MoAgCl6 [#148], +2% uniaxial strain along [1-100], other dimensions held; r²SCAN; average nearest-neighbor distance ⟨d_NN⟩: 2.384 Å; shortest Cl–neighbor distance in the first coordination shell: 2.333 Å; longest Cl bond length in the first coordination shell: 2.353 Å
Re4Fe2PtNi3 [#99], on the lattice of Mn4Fe2PtNi3; GGA-PBEsol; average nearest-neighbor distance ⟨d_NN⟩: 2.441 Å; mean radius of the first coordination shell around the rhenium site: 2.591 Å
CoPdSi2 [Pmc21], on the lattice of PtPdSi2; r²SCAN; average nearest-neighbor distance ⟨d_NN⟩: 2.357 Å; mean Co-site bond distance (CN = 10): 2.618 Å
In5N3As2 [#160], on the lattice of In5N3P2; r²SCAN; average nearest-neighbor distance ⟨d_NN⟩: 2.260 Å; mean As-site bond distance (CN = 4): 2.517 Å
LaAsO4 [#141], -3% biaxial strain in the (001) plane, other dimensions held; HSE; average nearest-neighbor distance ⟨d_NN⟩: 1.794 Å; shortest La–neighbor distance in the first coordination shell: 2.365 Å; longest La bond length in the first coordination shell: 2.560 Å
AgTmSe2 [#166], on the lattice of NaTmSe2; GGA-PBEsol; average nearest-neighbor distance ⟨d_NN⟩: 2.904 Å; mean Ag-site bond distance (CN = 6): 2.921 Å
Cr4Al11 [#2], +3.6% uniaxial strain along [100], other dimensions held; GGA-PBEsol; average nearest-neighbor distance ⟨d_NN⟩: 2.524 Å; shortest Al–neighbor distance in the first coordination shell: 2.475 Å; longest Al bond length in the first coordination shell: 3.323 Å
ordered Cd0.5Zn0.5O [#59], on the lattice of MgZnO2; GGA-PBEsol; average nearest-neighbor distance ⟨d_NN⟩: 2.039 Å; mean Cd-site bond distance (CN = 6): 2.199 Å
ordered Hg0.2Zn0.8S0.4Te0.6 [#8], -2.25% biaxial strain in the (001) plane, other dimensions held; HSE; average nearest-neighbor distance ⟨d_NN⟩: 2.427 Å; shortest Te–neighbor distance in the first coordination shell: 2.592 Å; longest Te bond length in the first coordination shell: 2.782 Å
Mn3Co3Ni2 [#71], +3% biaxial strain in the (100) plane, other dimensions held; GGA-PBEsol; average nearest-neighbor distance ⟨d_NN⟩: 2.453 Å; shortest Mn–neighbor distance in the first coordination shell: 2.439 Å; longest Mn bond length in the first coordination shell: 2.922 Å
BaScGeF [#129], on the lattice of BaScSiF; r²SCAN; average nearest-neighbor distance ⟨d_NN⟩: 2.700 Å; mean Ge-site bond distance (CN = 4): 2.719 Å
Sr3Ag2Zn2Sb4 [P-3m1], +2.25% shear strain between [1-100] and [0001]; r²SCAN; average nearest-neighbor distance ⟨d_NN⟩: 2.918 Å; shortest Sr–neighbor distance in the first coordination shell: 3.376 Å; longest Sr bond length in the first coordination shell: 3.833 Å
TiReS4, two-dimensional crystal; r²SCAN; average nearest-neighbor distance ⟨d_NN⟩: 2.386 Å; thickness between the outermost atoms: 3.065 Å; cell length b: 5.644 Å; mean Ti-site bond distance (CN = 6): 2.421 Å
Sc6C2N [C2/m], on the lattice of Y6C2N; r²SCAN; average nearest-neighbor distance ⟨d_NN⟩: 2.360 Å; mean Sc-site bond distance (CN = 3): 2.387 Å
ordered Ta0.5Nb0.5N [#44], -3% biaxial strain in the (001) plane, other dimensions held; GGA-PBEsol; average nearest-neighbor distance ⟨d_NN⟩: 2.155 Å; shortest N–neighbor distance in the first coordination shell: 2.151 Å; longest N bond length in the first coordination shell: 2.223 Å
InGa6P7 [I-4m2], +2% biaxial strain in the (110) plane, other dimensions held; HSE; average nearest-neighbor distance ⟨d_NN⟩: 2.413 Å; shortest Ga–neighbor distance in the first coordination shell: 2.398 Å; longest Ga bond length in the first coordination shell: 2.406 Å